First-principles data

Task: estimate the r2SCAN+U result for monoclinic Sr₂CuTaO₆ (strontium copper tantalum oxide) (C2/m).
Answer: largest local moment 1.03 μ_B, magnetization 0.00 T and E(lowest non-FM order) − E(FM) -86 meV per magnetic atom

Q: What does PBEsol give for tetragonal intermetallic Mg₆Rh₃Sn (P4/mmm)?
A: The ρ(300 K) is 11.1 uOhm cm.

Task: estimate the r2SCAN, from the optical spectrum result for Be12SiB6 (Cm).
Answer: Drude plasma energy ħω_p 4.91 eV

Task: estimate the an independent-particle absorption spectrum (r2SCAN, shifted to HSE06's gap) result for triclinic Br4 F10 H4 Si3 Y4 (P-1).
Answer: calculated absorption onset offset E_onset − E_g 0.12 eV, optical anisotropy Δn (589 nm) 0.112 and index of refraction at 589 nm 1.78